In₄AgAu in P4/mmm by PBEsol => calculated energy gap 0.00 eV
Ga₂In₂P₃Sb in Cmm2 by rVV10 => calculated energy gap 0.00 eV
ordered Ta₀.₇₅Nb₁.₂₅Mo in I4/mmm by BEEF-vdW => calculated energy gap 0.00 eV
AuK₅As₂ in R-3m by HSE06 => calculated energy gap 1.34 eV